Crystal; Symmetry; Method; Result
monoclinic Ba3Sn2As4; P21/c, no. 14; r2SCAN+rVV10; "linear pressure coefficient of Eg -22.6 meV/GPa; calculated band-gap deformation potential dE_g/d ln V 0.90 eV; calculated derivative of the smallest direct gap with respect to ln V 0.96 eV; bulk modulus (K) 39.8 GPa"
monoclinic Ca12As5N2; C2/m, no. 12; r2SCAN+rVV10; "PDOS(EF) of calcium 3d orbitals per eV per atom of Ca 0.29; PDOS(EF) of arsenic 4s orbitals per eV per atom of As 0.018; PDOS(EF) of arsenic 4p orbitals per eV per atom of As 0.090; PDOS(EF) of nitrogen 2p orbitals per eV per atom of N 0.060"
trigonal CsMo3I3Cl4; P-31c, no. 163; r2SCAN+U+rVV10; "elastic constant C11 20.3 GPa; elastic constant C12 7.3 GPa; elastic constant C13 9.5 GPa; elastic constant C33 16.3 GPa; elastic constant C44 7.8 GPa; elastic constant C15 2.7 GPa"
trigonal FeNi2Pd6; P-3, no. 147; r2SCAN; "plasma energy ħω_p 5.10 eV; root-mean-square Fermi velocity 4.60 ×10⁵ m/s; ρλ 11.5 ×10⁻¹⁶ Ω m²; minimum plasma frequency 4.55 eV; Drude plasma energy (maximum over directions) 6.05 eV; resistivity × MFP along the best axis 7.63 ×10⁻¹⁶ Ω m²"